Simulation summary

Calculations on (111)-oriented polar orthorhombic Hf0.5Zr0.5O2 (space group Pca2_1) between short-circuited (0001)-oriented ruthenium electrodes (6 cation planes thick, ordered alloy, hcp Ru strained to fit the film, abrupt single-domain model, polarization counted from cubic fluorite, polarized from bottom to top, with one added H atom just under cation plane 6 from the bottom (by its place in the cubic fluorite), one per 45 Å², neutral cell) with LDA on r²SCAN+rVV10 geometries (remark: not checked against measurements) yield a formation energy of the added H (relative to H2 at 0 K, uncorrected) of 0.19 eV.